Task: estimate the r²SCAN result for the (11-20) surface of Ga3BN3P (P3m1) (6.4 Å film).
Answer: ionization energy 5.38 eV

Q: What does TASK give for a sheet of In3Bi2SbTe9 (remark: doubtful)?
A: The ionization energy is 5.40 eV.

Q: What does HSE06+D3 give for a sheet of SnPdSe4 (C2/m, #12) (4L)?
A: The ionization energy is 5.70 eV.

Task: estimate the r²SCAN result for a sheet of MoWSSe3 (remark: doubtful).
Answer: ionization energy 5.74 eV

Task: estimate the GGA-PBEsol result for a CrSr2BaF8(1 1 0) slab (P-1, #2) (10.6 Å thick film).
Answer: ionization energy 4.44 eV

Q: What does GGA-PBEsol give for the (100) surface of PdSeI2 (P-1) (12.3 Å film)?
A: The ionization energy is 5.41 eV.

Task: estimate the GGA-PBEsol result for a neutral vacant S site (Va_S) in a sheet of Ga2TeS (periodic cell with 32 atoms).
Answer: ionization energy 5.33 eV

Task: estimate the MS0 result for a Cd2Rb2OSe2(0 1 0) slab (C2/m, #12) (10.6 Å thick film).
Answer: ionization energy 4.68 eV

Task: estimate the GGA-PBEsol result for an Ag2Ba2S2Se(0 0 1) slab (C2/m, #12) (5.9 Å thick film).
Answer: ionization energy 4.18 eV

Q: What does r²SCAN give for an Ag2CaSrAs2(11-20) slab (P-3m1, #164) (8.9 Å thick film)?
A: The ionization energy is 3.66 eV.

Task: estimate the SCAN result for a RuMg2H6(1 1 1) slab (Fm-3m, #225) (3.8 Å thick film).
Answer: ionization energy 5.56 eV

Q: What does optB88-vdW give for a sheet of Sn3HfS5Se3 (Pm, #6) (2L)?
A: The ionization energy is 6.28 eV.

Task: estimate the GGA-PBEsol result for the (100) surface of Ga2AlNP2 (I-4m2) (7.3 Å film).
Answer: ionization energy 5.15 eV

Task: estimate the MVS result for an AlGa2P2Sb(0 1 0) slab (Imm2, #44) (12.0 Å thick film).
Answer: ionization energy 5.14 eV

Task: estimate the r²SCAN+rVV10 result for a sheet of NiO2 (P6_3mc, #186) (3L).
Answer: ionization energy 8.50 eV

Task: estimate the r²SCAN result for the (010) surface of InGaAl3As5 (Cm) (4.1 Å film).
Answer: ionization energy 5.72 eV